DFT results

Formula	Space group	Functional	Refractive index in the long-wavelength limit	Optical dielectric constant	Refractive index n (λ = 589 nm)	Birefringence Δn at long wavelengths	Birefringence value (Δn) at λ = 589 nm	Reciprocal dispersive power
CaTbInBr6	P-31c	r2SCAN+rVV10 shifted to the HSE06 gap	1.91	3.66	1.98	0.006	0.004	18